{"formula": "Cl interstitial in amorphous Ga-Zn-O (Ga:Zn = 5:1)", "case": "where the charge -1 state is a chloride ion with Cl bound to one Zn at 2.35 Å and one Ga at 2.52 Å, Fermi energy at the conduction band edge, relative to half a Cl2 molecule", "xc": "r2SCAN", "remark": "a learned potential made the glass; not checked against measurements; one site in one model; includes a lasting rearrangement of the glass", "E_form, charge state -1 [eV]": -1.03}
{"formula": "bare Ru(0001)", "case": "gain peak (mostly the symmetric C-H stretch of CH3 bonded to In) in the infrared difference spectrum (after less before, reacting groups only, field normal to the surface, 20 cm-1 line width) of the step InMe3 → InMe2* + Me*, 1.0 nm² cell", "xc": "r²SCAN+rVV10", "remark": "not checked against measurements; the product may have lower forms", "ΔIIR gained per cell (equal-height single line) [km/mol]": 14}
{"formula": "a Ga vacancy with added H near the interface of Al2O3 on GaN(0001)", "case": "0.8 Å into the GaN from interface 1, the Ga face, (0001), of GaN against Al2O3", "xc": "HISS", "remark": "one site in one model; not checked against measurements", "E_bind of H (isolated-atom reference, positive = stable against loss of the atom), same charge -1 with and without the atom [eV]": 4.97, "H removal energy referenced to the free atom at EF = (Ec + Ev)/2 of GaN (positive if bound) [eV]": 4.97}
{"formula": "AlInP2", "sg": "P-4m2", "case": "vanadium substitutional on Al, under the most favourable growth conditions for the dopant, Δμ_V = -1.72 eV and Δμ_Al = -1.37 eV relative to the elemental phases", "xc": "r²SCAN with HSE06 band edges", "remark": "not checked against measurements", "ΔEf(q = +2) with the Fermi energy at the VBM [eV]": 1.24, "ΔEf(q = +1) with the Fermi energy at the VBM [eV]": 1.08, "ΔEf(q = 0) with the Fermi energy at the VBM [eV]": 1.38, "ΔEf(q = -1) with the Fermi energy at the VBM [eV]": 3.09, "ΔEf(q = -2) with the Fermi energy at the VBM [eV]": 5.84, "formation energy with the Fermi level at midgap [eV]": 1.38}
{"formula": "2H-MoS2", "sg": "P63/mmc", "case": "P on S's site next to a vacancy of Mo, 2H polytype, at the measured lattice, charge -3", "xc": "r2SCAN", "Bader atomic charge at a single S site (distance to defect centre: 2.1 Å) [e]": -0.65, "average net Bader charge of 2 sulfur atoms at a distance of 2.5 Å from the defect centre [e]": -0.59, "average net Bader charge of 2 molybdenum atoms at a distance of 2.5 Å from the defect centre [e]": 1.11, "average net Bader charge of 2 sulfur atoms at a distance of 3.4 Å from the defect centre [e]": -0.67, "average net Bader charge of 2 molybdenum atoms at a distance of 3.5 Å from the defect centre [e]": 1.24, "average net Bader charge of 2 sulfur atoms at a distance of 3.6 Å from the defect centre [e]": -0.64}
{"formula": "zircon-type HfO4Si", "case": "Ti-Al pair (Ti_Hf–Al_Si), charge 0, spin 1/2, about Cs symmetry, nucleus: O with 1 Si at 1.63 Å, 1 Hf at 2.10 Å and 1 Ti at 2.26 Å, 2.7 Å from the atom with the most spin, mean of 2 alike", "xc": "HSE06", "smallest-magnitude principal value of the ¹⁷O hyperfine tensor [MHz]": 0.03, "oxygen-17 hyperfine interaction tensor eigenvalue with the middle absolute value [MHz]": -0.23, "¹⁷O principal hyperfine coupling constant (largest in magnitude) [MHz]": -12.5, "core contribution to the ¹⁷O Fermi contact term [MHz]": 3.22}
{"formula": "T-phase (P42/nmc) ZrO2 (101) film with 6 layers of metal ions and vacuum on both sides", "case": "subsurface co-doped with 1 Al for Zr and 1 F for O per 45 Å² cell (second cation layer), clean, cell for indices 3.6 × 3.6 × 5.2 Å", "xc": "one-shot HSE06 on r²SCAN+rVV10 orbitals and geometries", "remark": "the same calculation in r2SCAN+rVV10 missed its lab check", "E_seg (referenced to the film center, negative if favorable) [eV per Al]": -0.299}
{"formula": "HfN", "sg": "Fm-3m", "case": "K substitutional on Hf (K_Hf)", "xc": "optB86b-vdW on r²SCAN geometries", "remark": "not checked against measurements", "defect formation energy of dissolved K, chemical potentials fixed by bulk K and bulk Hf [eV]": 3.84}
{"formula": "bare (010) β-Ga2O3", "case": "C atom (bonded to O and Mo, and to O of the surface) of intact adsorbed Mo(CO)6, surface coverage 0.73 nm⁻²", "xc": "HSE06 ΔSCF on r²SCAN+rVV10 geometries", "remark": "its lab check passed, but had no case like this; the surface is metastable, as it has a lower form; less sure, as electrons probably drifted into a level that the hole pulls down", "binding energy Eb of the carbon 1s level with respect to the vacuum level of the surface without adsorbates (calibrated to one measured line) [eV]": 294.20}
{"formula": "hydroxylated monoclinic HfO2(-111), with 2.3 terminal OH and 2.3 bridging OH per nm²", "case": "reaction OH* + H2O2 → OOH* + H2O (surface group's replacement), 1.31 nm² cell", "xc": "transition-state theory on rev-vdW-DF2//r²SCAN+rVV10", "remark": "not checked against measurements; the barrier may be largely the molecule's release from another site; the products lie above the transition state; the reference surface relaxed to a lower form; the surface rearranged as it relaxed", "base-10 logarithm of the forward reaction rate constant (s⁻¹) from the adsorbed complex at 100 °C": 8.9, "base-10 logarithm of the forward reaction rate constant (s⁻¹) from the adsorbed complex at 200 °C": 9.8, "base-10 logarithm of the forward reaction rate constant (s⁻¹) from the adsorbed complex at 300 °C": 10.3, "base-10 logarithm of the forward reaction rate constant (s⁻¹) from the adsorbed complex at 400 °C": 10.7}
{"formula": "bare (11-20)-oriented 4H-SiC", "case": "etch step SF6(g) → 4 F (each on 1 Si) + SF2 (on 1 C) (SF6 breaking its S-F bond), surface unit cell of 1.07 nm²", "xc": "RPBE//r²SCAN+rVV10", "remark": "not checked against measurements; a spin crossing wasn't calculated", "intrinsic activation energy (relative to the adsorbed reactant) [eV]": 0.24, "ETS relative to the separated reactants [eV]": 0.44, "overall activation barrier (maximum energy increase from any state to a subsequent one) [eV]": 0.44}
{"formula": "indium gallium oxide (amorphous, 1 In per 2 Ga)", "case": "14 O atoms (those within 4 Å of the defect) at an O vacancy (charge +2; the missing O was bonded to 3 In and 1 Ga; nearest metals Ga at 2.3 Å, In at 2.3 Å, In at 2.4 Å, In at 2.7 Å and Ga at 2.9 Å)", "xc": "r2SCAN", "remark": "not checked against measurements; a learned potential made the glass; without the cell's charged background, about 0.2 eV higher per unit of positive charge", "average defect-induced change in the initial-state O 1s binding energy of the same atoms [eV]": -0.01}
{"formula": "amorphous In-Ga-Zn oxide (In:Ga:Zn = 4:1:1)", "case": "Ga atom (bonded to 5 O; 3.73 Å from the defect) at interstitial H (charge -1; as a hydroxyl; nearest metals Zn at 2.4 Å, In at 2.7 Å, In at 3.1 Å, Ga at 3.1 Å and Ga at 3.2 Å)", "xc": "HSE06 on r²SCAN geometries", "remark": "such values missed their lab check; a learned potential made the glass; it may ionize in a larger cell; metals trap two of the electrons, and in HSE06 such forms are almost never as stable as charge +1; includes a lasting rearrangement of the glass", "C_Q(⁷¹Ga) [MHz]": -18.6}
{"formula": "hexagonal 2H-MoS2 (P63/mmc) with S sites 1% occupied by Br (3.7×10²⁰ dopants/cm³)", "case": "layered bulk, q = 0 dopants in a periodic supercell, cell fixed at the host r2SCAN+rVV10 lattice, dopant site m, spin-orbit coupling not included", "xc": "LAK on r²SCAN+rVV10 geometries", "remark": "not checked against measurements; another form is close in energy, and other methods may prefer it; one dopant per cell can't show mixed charge states", "no. of free carriers per dopant (host conduction or valence band)": 0.00}
{"formula": "hydrogenated a-C containing 36 atom % H (C96H54 supercell)", "case": "reaction C=C + HCl → C(Cl)-CH of one molecule with one C=C bond, at one 1.37 Å bond picked for a low product, with the attacked C bonded to 1 H and 2 C, and the double bond's other C to 3 C at angles of 108° and 127° to the bond", "xc": "PBE0-D3(BJ) on r²SCAN+rVV10 geometries", "remark": "not checked against measurements; the glass is a bond-switching model; other bonds change too; the molecule is no longer intact at the start", "energy of the pre-reaction complex relative to the gas-phase molecule and the bare glass [eV]": -0.99}
{"formula": "wurtzite GaN", "sg": "P63mc", "case": "Ir interstitial defect (Ir_i), charge -1, atom: N with 3 Ga at 1.85 to 1.95 Å and 1 Ir at 2.10 Å, 2.1 Å from the defect", "xc": "HSE06 ΔSCF on r²SCAN geometries", "remark": "such values missed their lab check", "N 1s XPS chemical shift relative to the defect-free host [eV]": -1.44}